According to DFT-r2SCAN, PrSbO4 (P2_1/c) (remark: 4f levels left out) has a calculated energy gap of 3.9 eV. At the DFT-r2SCAN level, CoPd9Cu2 (P4/mmm) shows a calculated energy gap of 0.0 eV.